compound, space group, system, method, remark, result
CrInO3, "R-3, No. 148", temperature: 300, Boltzmann equation in r2SCAN, without scattering by spins, mean lattice thermal conductivity in r2SCAN at 300 K 15.3 W/(m K); lattice thermal conductivity in its worst direction at 300 K by the Boltzmann equation in r2SCAN 14.95 W/(m K); ratio of the best direction's lattice thermal conductivity to the worst's at 300 K by the Boltzmann equation in r2SCAN 1.08
SnGa2ZnN4, "I-42m, No. 121", temperature: 300, Boltzmann equation in r2SCAN, -, "mean lattice thermal conductivity in r2SCAN at 300 K 75.8 W/(m K); lattice thermal conductivity in its worst direction at 300 K by the Boltzmann equation in r2SCAN 74.33 W/(m K); ratio of the best direction's lattice thermal conductivity to the worst's at 300 K by the Boltzmann equation in r2SCAN 1.03; mean width of the phonons, as a share of their frequency, at 300 K by the Boltzmann equation in r2SCAN 0.29 %; share of the lattice thermal conductivity that is tunnelling between modes at 300 K by the Boltzmann equation in r2SCAN 0.15 %"
GaGeCN, P3m1, temperature: 300, Boltzmann equation in r2SCAN, -, "mean lattice thermal conductivity in r2SCAN at 300 K 177.4 W/(m K); lattice thermal conductivity in its worst direction at 300 K by the Boltzmann equation in r2SCAN 166.43 W/(m K); ratio of the best direction's lattice thermal conductivity to the worst's at 300 K by the Boltzmann equation in r2SCAN 1.10; mean width of the phonons, as a share of their frequency, at 300 K by the Boltzmann equation in r2SCAN 0.18 %; share of the lattice thermal conductivity that is tunnelling between modes at 300 K by the Boltzmann equation in r2SCAN 0.01 %"
spinel magnesium scandium sulfide, -, temperature: 300, Boltzmann equation in r2SCAN, -, "mean lattice thermal conductivity in r2SCAN at 300 K 10.3 W/(m K); lattice thermal conductivity in its worst direction at 300 K by the Boltzmann equation in r2SCAN 10.31 W/(m K); ratio of the best direction's lattice thermal conductivity to the worst's at 300 K by the Boltzmann equation in r2SCAN 1.00; mean width of the phonons, as a share of their frequency, at 300 K by the Boltzmann equation in r2SCAN 1.11 %; share of the lattice thermal conductivity that is tunnelling between modes at 300 K by the Boltzmann equation in r2SCAN 4.47 %"
Sn2CuCoZr2, "P-4m2, No. 115", temperature: 300, Boltzmann equation in r2SCAN, -, "mean lattice thermal conductivity in r2SCAN at 300 K 12.8 W/(m K); lattice thermal conductivity in its worst direction at 300 K by the Boltzmann equation in r2SCAN 11.12 W/(m K); ratio of the best direction's lattice thermal conductivity to the worst's at 300 K by the Boltzmann equation in r2SCAN 1.23; mean width of the phonons, as a share of their frequency, at 300 K by the Boltzmann equation in r2SCAN 0.62 %; share of the lattice thermal conductivity that is tunnelling between modes at 300 K by the Boltzmann equation in r2SCAN 0.96 %"
TiTaOs4AlSi, P4/mmm, temperature: 300, Boltzmann equation in r2SCAN, without scattering by electrons, mean lattice thermal conductivity in r2SCAN at 300 K 18.6 W/(m K); lattice thermal conductivity in its worst direction at 300 K by the Boltzmann equation in r2SCAN 17.74 W/(m K); ratio of the best direction's lattice thermal conductivity to the worst's at 300 K by the Boltzmann equation in r2SCAN 1.07
gadolinium pyrosilicate (Gd2Si2O7), "C2/m, No. 12", temperature: 300, Boltzmann equation in r2SCAN, without scattering by spins, mean lattice thermal conductivity in r2SCAN at 300 K 6.2 W/(m K); lattice thermal conductivity in its worst direction at 300 K by the Boltzmann equation in r2SCAN 4.43 W/(m K); ratio of the best direction's lattice thermal conductivity to the worst's at 300 K by the Boltzmann equation in r2SCAN 1.82
TiGe3O8, Cmmm, temperature: 300, Boltzmann equation in r2SCAN, -, "mean lattice thermal conductivity in r2SCAN at 300 K 23.6 W/(m K); lattice thermal conductivity in its worst direction at 300 K by the Boltzmann equation in r2SCAN 20.68 W/(m K); ratio of the best direction's lattice thermal conductivity to the worst's at 300 K by the Boltzmann equation in r2SCAN 1.42; mean width of the phonons, as a share of their frequency, at 300 K by the Boltzmann equation in r2SCAN 1.42 %; share of the lattice thermal conductivity that is tunnelling between modes at 300 K by the Boltzmann equation in r2SCAN 2.67 %"
Ta3AlS6, "P6_322, No. 182", temperature: 300, Boltzmann equation in r2SCAN, without scattering by electrons, mean lattice thermal conductivity in r2SCAN at 300 K 18.2 W/(m K); lattice thermal conductivity in its worst direction at 300 K by the Boltzmann equation in r2SCAN 7.34 W/(m K); ratio of the best direction's lattice thermal conductivity to the worst's at 300 K by the Boltzmann equation in r2SCAN 3.21
SnLu4Ge2O12, "C2/m, No. 12", temperature: 300, Boltzmann equation in r2SCAN, -, "mean lattice thermal conductivity in r2SCAN at 300 K 12.6 W/(m K); lattice thermal conductivity in its worst direction at 300 K by the Boltzmann equation in r2SCAN 11.46 W/(m K); ratio of the best direction's lattice thermal conductivity to the worst's at 300 K by the Boltzmann equation in r2SCAN 1.20; mean width of the phonons, as a share of their frequency, at 300 K by the Boltzmann equation in r2SCAN 1.25 %; share of the lattice thermal conductivity that is tunnelling between modes at 300 K by the Boltzmann equation in r2SCAN 3.29 %"
Hf7CeO16, "C2, No. 5", temperature: 300, Boltzmann equation in r2SCAN, -, "mean lattice thermal conductivity in r2SCAN at 300 K 6.2 W/(m K); lattice thermal conductivity in its worst direction at 300 K by the Boltzmann equation in r2SCAN 4.34 W/(m K); ratio of the best direction's lattice thermal conductivity to the worst's at 300 K by the Boltzmann equation in r2SCAN 1.67; mean width of the phonons, as a share of their frequency, at 300 K by the Boltzmann equation in r2SCAN 1.75 %; share of the lattice thermal conductivity that is tunnelling between modes at 300 K by the Boltzmann equation in r2SCAN 8.89 %"
Be2CaN2, "I4/mcm, No. 140", temperature: 300, Boltzmann equation in r2SCAN, -, "mean lattice thermal conductivity in r2SCAN at 300 K 15.7 W/(m K); lattice thermal conductivity in its worst direction at 300 K by the Boltzmann equation in r2SCAN 8.09 W/(m K); ratio of the best direction's lattice thermal conductivity to the worst's at 300 K by the Boltzmann equation in r2SCAN 2.41; mean width of the phonons, as a share of their frequency, at 300 K by the Boltzmann equation in r2SCAN 1.14 %; share of the lattice thermal conductivity that is tunnelling between modes at 300 K by the Boltzmann equation in r2SCAN 2.94 %"